DFT results

[DFT-HSE06] CaPt7Bi2P2 (space group I4/mmm), Ni-for-Pt substitution (Ni(Pt)) (12-fold site), site fraction 1/14: electronic density of states near the Fermi level (within about 0.4 eV) = 0.292 states/eV per atom
[DFT-PBEsol] Ti2Co4Al3 (space group P-3m1), neutral Al vacancy (V(Al)) (14-fold site), 36-atom supercell: electronic density of states near the Fermi level (within about 0.4 eV) = 0.690 states/eV per atom, total spin moment ms of the cell = 0.000 μ_B, highest spin moment of any atom = 0.000 μ_B
[DFT-HSE06] ScCoBN (space group P4/nmm): electronic density of states near the Fermi level (within about 0.4 eV) = 0.142 states/eV per atom
[DFT-r2SCAN] ditungsten boride (W2B) (space group I4/mcm), Pb-for-W substitution (Pb(W)), with 25% lead: electronic density of states near the Fermi level (within about 0.4 eV) = 0.439 states/eV per atom
[DFT (LDA)] Ti5TaAl6 (space group Cmmm), Zr-for-Ti substitution (Zr(Ti)) (next to 8 Al, 1 Ta and 3 Ti), site fraction 1/15: electronic density of states near the Fermi level (within about 0.4 eV) = 0.810 states/eV per atom
[rev-vdW-DF2] Sr3Zn3Al (space group P-1), neutral Sr vacancy (15-fold site), 28-atom cell: electronic density of states near the Fermi level (within about 0.4 eV) = 0.693 states/eV per atom
[HISS] ZrSiGe (space group Pm): electronic density of states near the Fermi level (within about 0.4 eV) = 0.237 states/eV per atom, excess enthalpy over a mechanical mixture of Cmcm ZrSi2 and Cmcm ZrGe2 = 14.91 meV atom⁻¹
[DFT-r2SCAN] La2PdAgGe2 (space group P-6m2), neutral La vacancy (V(La)), 24-atom supercell: electronic density of states near the Fermi level (within about 0.4 eV) = 0.738 states/eV per atom